Simulation summary

With DFT-HSE06, we obtain for a Si vacancy near the SiO2/4H-SiC(1-100) interface (in 4H-SiC, 3.7 Å from interface 1, site coordinated by 4 C) (remark: one site in one model; this method missed its lab check) an isotropic C-13 hyperfine coupling of the atom with the most spin (charge state -2) of 69.4 MHz.